First-principles data

Crystal	Space group	System	Functional	Ionization potential [eV]
TlAl(SO4)2 (thallium aluminum sulfate)	P-3m1	(01-12) face, O termination above O, S, 2 O, O, TlAl, O and S, from the bulk band edges	HSE06	8.57